At the r²SCAN+D4 level, LiOH·2H₂O [P4mm] shows a crystallographic density Dx of 1.34 g/cm^3.
At the r²SCAN+rVV10 level, Ta4AlC3 [P63/mmc] shows a magnetic moment per atom of 0.00 μB per atom.
According to r²SCAN+rVV10, ClF₂K [P4/mmm] has a crystallographic density Dx of 2.45 g/cm^3, an energy relative to the most stable decomposition products of 25 meV atom⁻¹ and a cohesive energy per atom of 2.83 eV atom⁻¹.
According to r²SCAN+rVV10, Ge₂MnNa₂Se₆ [I4/mcm] has a highest magnetic moment on any atom of 4.29 μ_B, a magnetisation μ0M of 0.00 T and an energetic preference for ferromagnetism over the lowest-lying alternative ordering of -8 meV per magnetic atom.
At the G0W0 from r²SCAN level, LaAsOSe2 [P21/m] shows a G0W0-corrected r2SCAN minimum direct band gap of 0.67 eV and an energy of the minimum direct gap above Eg in r²SCAN-based G₀W₀ of 0.02 eV.
According to r2SCAN, HgNi₂Y₂ [Cmmm] has a magnetic moment per atom of 0.00 μB per atom.
According to r2SCAN, As₄MgMn₅ [Cm] has a calculated band-gap energy of 0.49 eV.
At the r2SCAN level, Fe₆O₁₈Sr₅ [R3m] shows a crystallographic density Dx of 4.95 g/cm^3 and a cohesive energy per atom of 5.09 eV atom⁻¹.
At the r²SCAN+rVV10 level, LaTe₂Tl [R-3m] shows a formation energy of -1.32 eV atom⁻¹.
At the r²SCAN+rVV10 level, As₂O₆Pb [P-31m] shows a magnetic moment per atom of 0.00 μB per atom.
According to PBE, Al₂Pt₅Si [Pbam] has a crystallographic density Dx of 14.79 g/cm^3, a cohesive energy per atom of 5.67 eV atom⁻¹ and a density of states at the Fermi level of 0.40 per eV per atom.
According to r2SCAN, Ag₂Cs₂Te₄Zr [C222] has a formation energy of -0.96 eV atom⁻¹.